Computed values

| Formula | Space group | Case | Method | Remark | Result |
|---|---|---|---|---|---|
| Ta6PtAg | Pm-3 | - | optB88-vdW | doubtful: the average over energy may be far from the value at the Fermi level itself, and can even change the other way | DOS near E_F (about ±0.2 eV) 1.149 states/eV per atom |
| CsRbSbF5 | Amm2 | - | DFT (PBEsol) | - | lowest optical-branch frequency at the BZ center (negative for an imaginary mode) 23.82 cm^-1; orientationally averaged electronic relative permittivity ε_r,∞ 2.466; directionally averaged long-wavelength refractive index 1.570 |
| MgZn5Se4Te2 | P31m | - | DFT (PBEsol) | - | lowest optical-branch frequency at the BZ center (negative for an imaginary mode) 46.78 cm^-1 |
| TiGeO4 | I-4m2 | +2.4% biaxial strain in the (001) plane, other dimensions held | DFT (PBEsol) | doubtful | direction-averaged hole mass m_h (harmonic mean) 1.799 mₑ |